Computed values

* hydroxylated α-Al2O3(0001) surface with 15.3 nm⁻² of bridging OH, reaction O-H* + TaF5 → O-TaF4* + HF (first ligand exchange), A_cell = 1.37 nm²: r2SCAN+rVV10 (remark: so low a frequency is only rough) lower bound on the transition state's imaginary frequency 143 cm-1
* (001)-oriented monoclinic HfO2 between (001)-oriented Ti3AlC electrodes, Ti atom (bonded to 1 C at 2.23 Å, 1 N at 2.23 Å, 3 Al at 2.68 to 2.94 Å and 1 Hf at 3.20 Å; bonded to the added N; in the electrode's outer plane) at N on O's site (1.7 Å into the monoclinic HfO2(001) from the electrode's outer plane) in a stack: PBEsol ΔSCF on r2SCAN geometries (remark: atoms' shifts narrowly missed their lab check; one small model of the interface; atoms move off their sites; the stack's own moments are left out) core-level Ti 2p binding-energy shift (relative to the same atom without the defect) -0.10 eV, initial-state part of the Ti 2p shift (relative to the same atom without the defect) -0.09 eV, final-state (screening) part of the Ti 2p shift (relative to the same atom without the defect) -0.01 eV
* amorphous indium gallium zinc oxide with an atomic ratio of In:Ga:Zn = 5:1:6, O atom (bonded to 1 In and 3 Zn; 3.18 Å from the defect) at an O vacancy holding one H (charge +1; as H on metal; the missing O was bonded to 3 In and 1 Zn; nearest metals Zn at 2.0 Å, In at 2.3 Å, In at 2.4 Å, In at 2.8 Å and In at 2.8 Å): r2SCAN meta-GGA (remark: such values missed their lab check; a learned potential made the glass) quadrupole coupling C_Q of ¹⁷O -2.82 MHz, field-gradient asymmetry η 0.27
* lone W atom adsorbed on H-covered Si(100)-2×1 (two H per dimer, one on each Si atom), surface reaction allowed: r2SCAN+rVV10 (remark: this method missed its lab check; an atom lies within the surface; it reacts with the surface, and a lower structure may well be missing) binding energy against the free atom (positive if bound) 4.90 eV
* polar orthorhombic ZrO2 (space group 29) with cation-site Mg at 6.25% and compensating O vacancies on 3.12% of the O sublattice, (111)-oriented film at 0% biaxial strain, single Zr30Mg2O62 special quasirandom structure, lowest unconstrained polarization-switching path found for 32 formula units: HSE06 on r2SCAN+rVV10 geometries theoretical band gap (at the transition state) 5.5 eV
* SiO2(101) (α-cristobalite, 4.9 single silanols/nm²), band of the rock of CH3 bonded to C (mixed with the twist of CH2 bonded to C and Zn; 2 modes per cell) at the reacting site after the step Hf-O-H* + ZnEt2 → Hf-O-ZnEt* + C2H6 (earlier: HfCl4 binds at O-H and loses Cl as HCl, then H2O replaces the grafted group's Cl with OH, releasing HCl (three times)), 1.6 nm² per periodic cell: r2SCAN+rVV10 (remark: the product may have lower forms) share of the named motion in the band 45 %
* single W atom adsorbed on the (103) surface (Si/W termination) of C11b-structured WSi2, unreconstructed: RPBE (remark: not checked against measurements; its lowest form is W on Si's site plus Si adatom; this ideal face wouldn't be stable in equilibrium; may not be converged with the cell's size) effective formation energy (against the bulk, stoichiometric crystal at 300 °C) 1.57 eV
* MgO (Fm-3m), B on Mg's site next to Ga on Mg's site, charge +2, Cs symmetry, local vibrational mode: the 2nd highest of 4: r2SCAN meta-GGA share of the mode's kinetic energy (on the defect's B) 0.74, share of the mode's kinetic energy (on an O 1.41 Å from the defect's B, the highest in share of 3 such) 0.14, share of the mode's kinetic energy (on an O 1.41 Å from the defect's B, the 2nd highest in share of 3 such) 0.04, share of the mode's kinetic energy (on an O 1.41 Å from the defect's B, the 3rd highest in share of 3 such) 0.04, angle of the motion from a ⟨111⟩ direction (for the defect's B) 19 degrees